Relaxed structures from a DFT study of the aqueous cleavage of the Si-Ge bond of Si(OH)F2-GeH3 (a cluster model of SiGe) by water; 3 further explicit waters

They can include metastable forms and fragments. Learned potentials proposed many of the starting structures.

The reactants' complex (2 F, 1 Ge, 12 H, 5 O and 1 Si atoms, singlet), relaxed in B3LYP-D4 in a continuum of water:
21
pbc="F F F"
O 1.105 0.478 -1.3
Si 0.571 -0.954 -1.826
F 1.721 -1.648 -2.731
F -0.575 -0.616 -2.913
Ge -0.204 -2.49 -0.184
O -0.784 2.531 -1.029
O -2.097 0.946 0.792
O 2.125 0.715 1.051
O -0.085 0.422 2.56
H 1.547 0.558 -0.382
H -1.59 -2.047 0.308
H 0.79 -2.501 0.987
H -0.297 -3.892 -0.809
H -1.241 2.701 -1.867
H -0.08 1.883 -1.248
H -2.284 0.107 0.344
H -1.695 1.523 0.096
H 2.73 -0.011 1.266
H 1.346 0.601 1.661
H -0.838 0.626 1.946
H -0.162 1.067 3.279

The products' complex (2 F, 1 Ge, 12 H, 5 O and 1 Si atoms, singlet), relaxed in B3LYP-D4 in a continuum of water:
21
pbc="F F F"
O -1.669 -1.424 1.02
Si -2.136 -1.18 -0.495
F -3.23 -0.009 -0.591
F -2.967 -2.492 -0.901
Ge -0.027 2.452 -0.858
O -1.009 -0.849 -1.579
O 0.089 0.154 2.25
O 1.409 -1.76 -1.334
O 2.401 -0.719 0.968
H -1.025 -0.819 1.483
H -1.023 2.008 0.226
H 0.411 3.902 -0.575
H -0.707 2.385 -2.236
H 1.204 1.534 -0.837
H -0.063 -1.201 -1.49
H 0.084 0.067 3.217
H -0.115 1.089 2.075
H 1.814 -1.365 -0.517
H 1.97 -1.465 -2.068
H 2.966 0.05 0.795
H 1.622 -0.358 1.447

An intermediate (2 F, 1 Ge, 12 H, 5 O and 1 Si atoms, singlet), relaxed in B3LYP-D4 in a continuum of water:
21
pbc="F F F"
O -0.355 1.442 -0.368
Si 1.036 0.676 0.252
F -0.013 -0.485 1.021
F 2.054 1.84 -0.529
Ge 1.93 1.205 2.409
O -2.566 -1.355 0.69
O -0.228 -1.658 -2.431
O 1.642 -0.574 -0.712
O -2.061 -0.13 -1.509
H -0.158 2.232 -0.894
H 0.818 1.682 3.376
H 3.018 2.305 2.409
H 2.561 -0.043 3.074
H -1.68 -1.09 1.022
H -3.206 -0.939 1.289
H -0.375 -2.599 -2.245
H 0.494 -1.376 -1.815
H -1.406 -0.793 -1.957
H 2.361 -0.287 -1.295
H -1.444 0.575 -1.097
H -2.423 -0.628 -0.69

An intermediate (2 F, 1 Ge, 12 H, 5 O and 1 Si atoms, singlet), relaxed in B3LYP-D4 in a continuum of water:
21
pbc="F F F"
O -1.384 -1.9 1.873
Si -2.144 -0.845 0.932
F -2.484 0.505 1.728
F -3.585 -1.467 0.619
Ge -1.047 2.447 -1.572
O -1.346 -0.487 -0.42
O 2.382 1.003 -1.153
O 1.175 -1.177 -0.682
O 1.332 -2.05 1.785
H -0.394 -1.954 1.895
H -1.43 3.76 -0.763
H 0.492 2.849 -1.781
H -1.528 2.961 -2.997
H -1.339 0.499 -0.814
H 0.193 -0.942 -0.66
H 1.692 1.672 -1.357
H 2.854 1.355 -0.381
H 1.693 -0.288 -0.841
H 1.379 -1.517 0.247
H 1.691 -2.943 1.923
H 1.797 -1.48 2.421

An intermediate (2 F, 1 Ge, 12 H, 5 O and 1 Si atoms, singlet), relaxed in B3LYP-D4 in a continuum of water:
21
pbc="F F F"
O -0.784 0.641 1.521
Si -1.045 -0.932 1.121
F 0.056 -1.983 1.728
F -2.127 -1.204 2.376
Ge -2.532 -1.651 -0.601
O 2.832 -0.025 0.392
O -0.037 1.306 -2.014
O 0.338 -0.805 -0.402
O 1.161 2.188 0.301
H -0.11 1.183 1.05
H -4.003 -1.652 -0.131
H -2.181 -3.089 -1.042
H -2.432 -0.753 -1.852
H 3.161 -0.341 1.249
H 3.564 -0.164 -0.23
H -0.973 1.555 -2.073
H 0.335 1.869 -1.298
H 1.269 -0.632 -0.106
H 0.144 -0.093 -1.077
H 1.918 1.565 0.372
H 1.446 3.017 0.715
